DFT results

amorphous-phase InGaZnO4, In atom (bonded to 5 O; to 6 O without the defect; 2.36 Å from the defect) at an O vacancy holding one H (charge +1; as H on metal; the missing O was bonded to 3 In and 1 Zn; nearest metals In at 2.1 Å, In at 2.3 Å, In at 2.4 Å, Zn at 2.4 Å and Zn at 3.0 Å) by HSE06 on r2SCAN geometries (remark: such values missed their lab check, which had only other elements; a learned potential made the glass) → quadrupole coupling C_Q of ¹¹⁵In -146 MHz